- α-cristobalite SiO$_2$(101) slab with 4.9 single Si–OH groups per square nanometer of surface, reaction B-O-H* + Sn(NMe2)4 → B-O-Sn(NMe2)3* + HNMe2 (next cycle's ligand exchange; following O-H* + BCl3 → O-BCl2* + HCl and then O-BCl2* + H2O → O-BCl(OH)* + HCl and then O-BCl(OH)* + H2O → O-B(OH)2* + HCl; the grafted B is bonded to one O of the surface), lateral cell size 1.63 nm²: r²SCAN+rVV10 (remark: this method missed its lab check on barriers; a lower path may exist) activation energy E$_a$ measured from the adsorbed state 0.38 eV, saddle-point energy relative to the reactant asymptote -1.17 eV, ΔE‡_rev (adsorbed products → TS) 1.11 eV, overall kinetic barrier (largest E$_{later}$ − E$_{earlier}$ over all pairs of states, counting desorption) 1.59 eV